## dissociative attachment process e + MnBr(CO)5 → Br⁻ + Mn(CO)5 in the gas phase
r2SCAN-D4//ωB97X-D3(BJ) results
remark: not checked against measurements
thermochemical threshold energy at 0 K: -0.67 eV

## electron-impact fragmentation of SbBr2(NH2) gas into the cation SbBr(NH2)⁺ and the atomic anion Br⁻
B2GP-PLYP-D3(BJ)//ωB97X-D3(BJ) results
remark: not checked against measurements
thermochemical threshold energy at 0 K: 6.83 eV

## dissociative attachment process e + C2H5Cl → Cl⁻ + C2H5 in the gas phase, parent molecule: chloroethane
r2SCAN-D4//ωB97X-D3(BJ) results
remark: not checked against measurements
thermochemical threshold energy at 0 K: -0.16 eV

## gas-phase DEA reaction ReI2 + e⁻ → ReI⁻ + I
ωB97M-V//ωB97X-D3(BJ) results
remark: not checked against measurements
thermochemical threshold energy at 0 K: 1.24 eV

## gas-phase dissociative ionization e⁻ + WOCl4(PMe3) → WOCl4⁺ + PMe3 + 2 e⁻
PBE0-D3(BJ)//ωB97X-D3(BJ) results
remark: not checked against measurements
thermochemical threshold energy at 0 K: 11.39 eV

## gas-phase dissociative electron attachment e⁻ + TiCpF3 → TiF3 + Cp⁻
B2GP-PLYP-D3(BJ)//ωB97X-D3(BJ) results
remark: not checked against measurements
thermochemical threshold energy at 0 K: 1.44 eV

## gas-phase DEA reaction RhF2(OH) + e⁻ → RhF(OH)⁻ + F
CCSD(T)//ωB97X-D3(BJ) results
remark: not checked against measurements
thermochemical threshold energy at 0 K: 0.65 eV

## electron-impact fragmentation of CH2I2 gas into the cation CHI2⁺ and the atomic anion H⁻
CCSD(T)//ωB97X-D3(BJ) results
remark: not checked against measurements
thermochemical threshold energy at 0 K: 11.09 eV

## the gas-phase ion-pair formation e⁻ + HfCpF2 → HfF2⁺ + Cp⁻ + e⁻
ωB97M-V//ωB97X-D3(BJ) results
remark: not checked against measurements
thermochemical threshold energy at 0 K: 10.24 eV

## the gas-phase dissociative ionization e⁻ + CBr3 → CBr2⁺ + Br + 2 e⁻
CCSD(T)//ωB97X-D3(BJ) results
remark: not checked against measurements
thermochemical threshold energy at 0 K: 11.06 eV

## the gas-phase dissociative ionization e⁻ + TaCl5(NCMe) → TaCl4(NCMe)⁺ + Cl + 2 e⁻, NCMe: acetonitrile
PBE0-D3(BJ)//ωB97X-D3(BJ) results
remark: not checked against measurements
thermochemical threshold energy at 0 K: 9.99 eV

## gas-phase dissociative ionization e⁻ + AlH2(SiMe3) → AlH(SiMe3)⁺ + H + 2 e⁻
B2GP-PLYP-D3(BJ)//ωB97X-D3(BJ) results
remark: not checked against measurements
thermochemical threshold energy at 0 K: 9.36 eV